Computed values

When KZr₂Te₃ [P-6m2, no. 187] is calculated with r2SCAN+rVV10, the volume is 28.5 Å3/atom. When Na₃SbTe₃ [P2₁3, no. 198] is calculated with HSE06, the theoretical electronic band gap is 2.08 eV. When TlPdPS₄ [P4₂/mcm, no. 132] is calculated with r2SCAN+rVV10, the min. optical phonon freq. is 23 cm-1, the maximum zone-center phonon frequency with LO-TO splitting is 604 cm-1 and the vibrational frequency of thallium moving in phase with its own copies is 38 cm-1. We ran r2SCAN+rVV10 on PtBe₁₂ [I4/mmm, no. 139] and found that its maximum plasma frequency over all directions is 5.11 eV and its ħω_p,max − ħω_p,min is 1.45 eV. We ran r2SCAN on YRu2Si2 [I4/mmm] and found that its density is 6.97 g/cc, its energy above the convex hull of competing phases is -171 meV per atom, its E_coh is 6.18 eV atom⁻¹ and its total density of states (TDOS) at E_F is 0.42 per eV per atom. Experiment gives Y2O3 (cubic, Ia-3) a static permittivity of 15. We ran r2SCAN on Y₂O₃ (yttrium(III) oxide) [R-3c, no. 167] and found that its ε(0) is 15.0. We ran PBEsol on Ti₂TcIr [Fm-3m, no. 225] and found that its volume is 14.4 Å3/atom. When Zr2BC2 [I4/mmm] is calculated with r2SCAN, for the best-conducting or the mean polarisation, the lowest plasmon energy for the electric field along the most conductive direction or averaged over directions is 16.12 eV. We ran anisotropic Eliashberg theory in PBEsol on Ca₂Rh [Fm-3m, no. 225] and found that its anisotropic Eliashberg T_c is 0.0 K. We ran r2SCAN+rVV10 on Tl₂(IO₃)I [P-1, no. 2] (no spin) and found that its formation enthalpy is -0.61 eV atom⁻¹. We ran r2SCAN, averaged at 300 K on Zr2N2S [P-3m1] and found that its direction-averaged hole mass is 0.50 m0. When BeO (P63mc) is measured, the electronic permittivity is 2.9 (from n squared). When wurtzite BeO [P63mc] is calculated with r2SCAN, the ε_∞ is 2.95, the min. optical phonon freq. is 340 cm-1, the maximum zone-center phonon frequency with LO-TO splitting is 1112 cm-1 and the reciprocal effective permittivity for polarons (1/ε∞ − 1/ε0) is 0.195. When Zr₄SnC₃ [R-3m, no. 166] is calculated with r2SCAN, the density is 6.90 g/cc, the E_coh is 7.05 eV atom⁻¹ and the total density of states (TDOS) at E_F is 0.28 per eV per atom. When LiBi₂SbO₆ [P2₁/c, no. 14] is calculated with r2SCAN, the formation enthalpy is -1.55 eV atom⁻¹. We ran HSE06 on MgAl₂SnAs₄ [I-4, no. 82] and found that its theoretical lowest direct bandgap is 1.47 eV. When HgCd₂Br₆ [C2/m, no. 12] is calculated with r2SCAN+rVV10, the theoretical Kane energy E_P of the lowest direct interband transition is 0.00 eV. We ran PBEsol, harmonic on ThIr₂BeSi [I4mm, no. 107] (element: Ir) and found that its minimum PBEsol ω_opt at Γ (< 0 if imaginary) is 102 cm-1, its ω_max(Γ) (PBEsol, no NAC) is 508 cm-1, its PBEsol-calculated frequency of the lowest-lying cell-doubling phonon (negative for an unstable mode) is 76 cm-1, its most negative imaginary-mode wavenumber calculated with the PBEsol functional (0 if none) is 0 cm-1, its upper edge of the PBEsol phonon spectrum is 511 cm-1 and its average phonon wavenumber in GGA-PBEsol is 237 cm-1. When Ca₅AsCl₇ [R-3m, no. 166] is calculated with r2SCAN, the density is 2.28 g/cc, the energy above the convex hull of competing phases is 18 meV per atom and the E_coh is 4.22 eV atom⁻¹. We ran HSE06 on NaGeAs [P63mc] and found that its theoretical lowest direct bandgap is 1.24 eV. When TiClF3 [I4mm] is calculated with HSE06, the theoretical electronic band gap is 2.90 eV. We ran r2SCAN+rVV10 on ScSn₃SbTe₃ [Pm-3m, no. 221] and found that its net magnetization is 0.05 μB per atom. We ran PBEsol on TaRu₃C [Pm-3m, no. 221] and found that its net magnetization is 0.00 μB per atom. We ran HSE06 on K₃AgW₂O₈ [C2/c, no. 15] and found that its theoretical electronic band gap is 4.95 eV. When NaPa3O8 [Pm-3m] is calculated with r2SCAN+rVV10, the volume is 12.7 Å3/atom.